Simulation summary

1. wurtzite ZnO (P6_3mc), O vacancy defect paired with Li substituting for Zn, charge 0, spin 1/2, about Cs symmetry, nucleus: Zn with 3 O at 1.94 to 1.95 Å, with the most spin, mean of 2 alike: r²SCAN on HSE06 geometries (remark: this charge is never the stable one) ⁶⁷Zn quadrupolar coupling constant C_Q 36.5 MHz, atomic spin population (Voronoi partitioning) 0.186 electrons
2. alpha-Al2O3 (R-3c), Y on Al's site next to Zn on Al's site, charge 0, spin 1/2, about C1 symmetry, nucleus: Zn with 5 O at 1.90 to 2.24 Å, part of the defect, 2.42 Å from the atom with the most spin: HSE06 hybrid DFT ⁶⁷Zn quadrupolar coupling constant C_Q 23.5 MHz, quadrupolar asymmetry parameter η_Q 0.28, atomic spin population (Voronoi partitioning) 0.013 electrons, N_s↑ − N_s↓ in the atom's PAW sphere -0.004 electrons, spin-up minus spin-down p occupation in the atom's PAW sphere -0.006 electrons, d-projected spin magnetization within the atom's PAW sphere 0.022 electrons
3. tetragonal rutile SnO2, Zn substituting for Sn paired with Ta substituting for Sn, charge +1, spin 1, about C1 symmetry, nucleus: Zn with 4 O at 1.94 to 2.22 Å, part of the defect, 2.31 Å from the atom with the most spin: HSE06 hybrid DFT ⁶⁷Zn quadrupolar coupling constant C_Q 22.7 MHz, quadrupolar asymmetry parameter η_Q 0.37, atomic spin population (Voronoi partitioning) -0.004 electrons, N_s↑ − N_s↓ in the atom's PAW sphere -0.003 electrons, spin-up minus spin-down p occupation in the atom's PAW sphere -0.005 electrons, d-projected spin magnetization within the atom's PAW sphere 0.006 electrons
4. ZB GaAs, Zn substituting for Ga paired with Si substituting for As, charge -1, spin 1/2, about C3v symmetry, nucleus: Zn with 3 As at 2.43 Å and 1 Si at 2.55 Å, part of the defect, 2.55 Å from the atom with the most spin: PBEsol on HSE06 geometries ⁶⁷Zn quadrupolar coupling constant C_Q 12.2 MHz, atomic spin population (Voronoi partitioning) 0.105 electrons
5. Ga1 In1 O4 Zn1 (P2/m), O vacancy defect, Ga and Zn ordered in rows, charge +1, spin 1/2, on the O site with 3 In and 1 Zn at a mean 2.12 Å, about Cs symmetry, nucleus: Zn with 4 O at 1.92 to 2.15 Å, 3.78 Å from the atom with the most spin: r²SCAN on HSE06 geometries (remark: this charge is never the stable one) ⁶⁷Zn quadrupolar coupling constant C_Q 31.5 MHz, atomic spin population (Voronoi partitioning) 0.085 electrons
6. beta-Ga2O3 (C2/m), Zn substituting for Ga paired with Mg substituting for Ga, charge -1, spin 1/2, on the Ga site with 4 O at a mean 1.84 Å and the Ga site with 6 O at a mean 2.00 Å, about C1 symmetry, nucleus: Zn with 4 O at 1.89 to 1.99 Å, part of the defect, 1.99 Å from the atom with the most spin: HSE06 hybrid DFT ⁶⁷Zn quadrupolar coupling constant C_Q 24.9 MHz, quadrupolar asymmetry parameter η_Q 0.45, atomic spin population (Voronoi partitioning) 0.005 electrons, N_s↑ − N_s↓ in the atom's PAW sphere -0.003 electrons, spin-up minus spin-down p occupation in the atom's PAW sphere -0.006 electrons, d-projected spin magnetization within the atom's PAW sphere 0.014 electrons